Simulation summary

Crystal & System & Method & Remark & ΔG‡(25 °C, largest rise from reactants or any earlier minimum) [kJ mol⁻¹] \\
\hline
Ge–Si bond oxidation in GeH(OH)$_{2}$-SiH$_{3}$ (SiGe cluster model) by aqueous H$_{2}$O$_{2}$ & 3 further explicit waters, etchant at 1 mol/L, an alternative to the lowest path found, multistep oxidation & LC-ωPBE-D3(BJ)/SMD//B3LYP-D4 & this method missed its lab check; rough, as a constrained structure stands in for a saddle; ωB97M-V's barriers for Ge and SiGe are far above those from measured etch rates & 118.9 \\